Crystal; Symmetry; System; Method; WF [eV]
hexagonal LaPdCu (101̄0); P6̄m2; Cu termination above Pd; DFT (r2SCAN); 4.3